Simulation summary

(2×1)-reconstructed Si0.5Ge0.5(100) with each dimer atom capped by a single H, surface Si atom (bonded to 2 Si and Ge, and to O of the adsorbate; 1.3 Å below the adsorbate-free surface's top heavy atom) beside reacted N2O (split into N2 (with no bond to the surface) and O (on Si)), coverage 0.82 per nm² by r2SCAN on r2SCAN+rVV10 geometries (remark: one random arrangement of the alloy; other products may be lower) => Bader effective charge of silicon in the ground state 1.01 e, net Bader charge of the core-ionized silicon atom, core-hole charge included -0.03 e
amorphous TiO2 with 4.1 OH/nm², reaction Ru(tmm)(CO)3 → Ru(tmm)(CO)2* + CO (Ru(tmm)(CO)3 = tricarbonyl(trimethylenemethane)ruthenium) at a full inhibitor layer of aniline (bound by aniline + OH* → C6H6N* + H2O; 2.7 per nm²), less one molecule per cell,, 1.46 nm² cell, gas at 10 Pa by transition-state theory on rev-vdW-DF2//r2SCAN+rVV10 (remark: not checked against measurements; an unconfirmed saddle; one patch of a glass that a learned potential made; with estimated vibrations) => log10 of the first-order rate constant for reaction of the adsorbed species, in s⁻¹, at 250 °C -2.6
wurtzite GaN (space group P63mc), Sc migration by the vacancy mechanism, path: the lowest for long-range travel within one plane, on Ga's site, paired with a vacancy of Ga, charge -3 by r2SCAN (remark: a rival form or path lies close; not checked against measurements) => lowest eigenvalue of the saddle-point elastic dipole tensor relative to the orientation-averaged ground state (positive for lattice expansion) -12.5 eV, intermediate principal value of the saddle-point elastic dipole tensor relative to the orientation-averaged ground state (positive = expansive) 0.1 eV, highest principal value of the activation elastic dipole tensor (saddle point minus orientation-averaged ground state, positive for expansion) 5.0 eV
amorphous InGaZnO4, Zn atom (bonded to 4 O; 3.66 Å from the defect) at interstitial H (charge -1; as a hydroxyl; nearest metals Zn at 2.1 Å, Ga at 2.4 Å, In at 2.5 Å, Zn at 2.6 Å and Zn at 2.7 Å) by r2SCAN (remark: not checked against measurements; a learned potential made the glass; metals trap two of the electrons, and in HSE06 such forms are almost never as stable as charge +1; includes a lasting rearrangement of the glass; without the cell's charged background, about 0.2 eV higher per unit of positive charge; with the core hole its sign may differ) => initial-state contribution to the Zn 1s binding energy shift from the average over Zn atoms in the defect-free film 0.07 eV, initial-state Zn 1s core-level shift (CLS) from the same atom's binding energy in the pristine structure 0.23 eV